zinc-blende GaAs in F-43m, Zn on Ga's site, charge -1
functional: PBEsol
on-site IFC of Zn (isotropic): 7.1 eV/Å²

c-indium oxide, Zn_i, defect charge of +2
functional: PBEsol
smallest eigenvalue of the on-site force-constant matrix of Zn: 8.0 eV/Å²
middle eigenvalue of the on-site force-constant matrix of Zn: 8.0 eV/Å²
maximum principal value of the onsite force-constant tensor Φii of the zinc atom: 9.1 eV/Å²

zinc-blende GeSi in F-43m, interstitial Zn, ordered model, neutral
functional: r2SCAN
on-site IFC of Zn (isotropic): 5.8 eV/Å²

diamond cubic silicon in Fd-3m, Zn_Si, defect charge of -2
functional: r2SCAN
on-site IFC of Zn (isotropic): 9.5 eV/Å²

zinc-blende AlP in F-43m, Zn on Al's site, charge -1
functional: r2SCAN
on-site IFC of Zn (isotropic): 7.1 eV/Å²

4H-silicon carbide in P63mc, Zn_C, polytype: 4H, site: C (hexagonal), charge: -1, unpaired electrons: 1
functional: HSE06
remark: rough, as its electronic state depends on the k-points
smallest eigenvalue of the on-site force-constant matrix of Zn: 15.9 eV/Å²
middle eigenvalue of the on-site force-constant matrix of Zn: 22.8 eV/Å²
maximum principal value of the onsite force-constant tensor Φii of the zinc atom: 23.8 eV/Å²

zinc-blende gallium phosphide in F-43m, Zn_i, defect charge of +2
functional: r2SCAN
on-site IFC of Zn (isotropic): 5.6 eV/Å²

zinc-blende ZnSe in F-43m
functional: PBEsol
on-site IFC of Zn (isotropic): 6.3 eV/Å²

C in Fd-3m, interstitial Zn, neutral
functional: PBEsol
remark: from a small supercell, whose images affect the defect strongly
smallest eigenvalue of the on-site force-constant matrix of Zn: 32.0 eV/Å²
middle eigenvalue of the on-site force-constant matrix of Zn: 32.4 eV/Å²
maximum principal value of the onsite force-constant tensor Φii of the zinc atom: 54.1 eV/Å²

α-beryllium oxide, Zn_Be, defect charge of -2
functional: HSE06
smallest eigenvalue of the on-site force-constant matrix of Zn: 10.6 eV/Å²
middle eigenvalue of the on-site force-constant matrix of Zn: 12.2 eV/Å²
maximum principal value of the onsite force-constant tensor Φii of the zinc atom: 19.7 eV/Å²

β-gallium oxide, Zn_Ga, tetrahedrally coordinated Ga site, charge state -1
functional: r2SCAN
smallest eigenvalue of the on-site force-constant matrix of Zn: 10.9 eV/Å²
middle eigenvalue of the on-site force-constant matrix of Zn: 14.5 eV/Å²
maximum principal value of the onsite force-constant tensor Φii of the zinc atom: 15.8 eV/Å²

cubic MgO (magnesium oxide) in Fm-3m, Zn_Mg, electrically neutral
functional: HSE06
on-site IFC of Zn (isotropic): 10.1 eV/Å²